Calculated properties

PET-MAD-S 1.6 (machine-learned potential) gives Cu2ZnSiS2Te2 (C2, No. 5) a bulk modulus B of 66 GPa.